Simulation summary

DFT (LDA) run on barium titanium ruthenium oxide (Ba₄TiRuO₈) [No. 65], -0.5% uniaxial strain parallel to [010] finished: density of states within about 0.4 eV of the Fermi energy = 0.268 states/eV per atom, spin polarization near EF = -83.41 %, largest local spin magnetic moment μ_spin = 1.253 Bohr magnetons
DFT-PBEsol run on VNb₂CN₂ [No. 164], cell parameters taken from TaNb₂CN₂ finished: density of states within about 0.2 eV of the Fermi energy = 0.654 states/eV per atom, spin polarization near EF = 13.31 %, largest local spin magnetic moment μ_spin = 0.386 Bohr magnetons
DFT-HSE06 run on nickel molybdenum chloride (NiMoCl₆) [No. 148] finished: V/N = 21.9 Å³ per atom
DFT-r2SCAN run on ordered SnS₀.₂₅Se₀.₂₅Te₀.₅ [No. 12], cell parameters taken from Pb₄SSeTe₂ finished: mean nearest-neighbor separation = 3.094 Å, average distance from the Sn site to its 6 nearest neighbors = 3.153 Å
MACE-MPA-0 (machine-learned potential) run on ordered Sc₂Ni₃Sn₀.₅Ge₁.₅ [No. 6], P = 4.5 GPa finished: V/N = 15.0 Å³ per atom
SevenNet-l3i5 (machine-learned potential) run on intermetallic HfNbRuNi [No. 99] (remark: without LO-TO splitting) finished: highest phonon wavenumber at q = 0 (without LO–TO splitting) = 186 1/cm
vdW-DF run on niobium vanadium bromide (NbVBr₆) [No. 225], P = 3 GPa finished: net magnetic moment μ = 0.25 μ_B/atom
DFT-HSE06 run on beta-Mg₂P₂O₇ finished: theoretical min. direct gap = 7.826 eV, median photon energy hν for optical transitions = 15.24 eV
DFT-r2SCAN run on GeSi₆C₇ [No. 44] finished: theoretical energy gap = 1.63 eV
SevenNet-0+D3(BJ) (machine-learned potential) run on In6GaSb7 [R3] finished: V/N = 34.1 Å³ per atom
PBEsol+SOC run on cubic FeBiO₃ (remark: not the ground state) finished: largest local spin magnetic moment μ_spin = 3.547 Bohr magnetons, largest magnitude of the atomic orbital moment μL = 0.020 Bohr magnetons [lab value: FeBiO3 (R3c): ordered moment 3.8 μB (for Fe, approximate)]
rVV10 run on C₂H₆O₂ [No. 19] finished: V/N = 7.7 Å³ per atom